Computed values

With r²SCAN+D3(BJ)-ATM, we obtain for a neutral Nb-on-Mo antisite defect (next to 8 Mo) in Mo₅NbTi₂ in I4/mmm, tetragonal (32 atoms per supercell) a D(E) averaged from about 0.4 eV below to about 0.4 eV above E_F of 1.002 states/eV per atom.